Simulation summary

According to HISS, Ta4ReTe10 (Cm) (-1% (001) biaxial strain) has a density of states within about 0.4 eV of the Fermi level of 0.313 states/eV per atom. At the r2SCAN meta-GGA level, Pt5Cu2Al7 (Cmmm) (under biaxial strain of -2.4% in the (001) plane, other dimensions fixed) shows a density of states within about 0.4 eV of the Fermi level of 0.214 states/eV per atom and a mean in-plane stress, positive in tension of -10.98 GPa.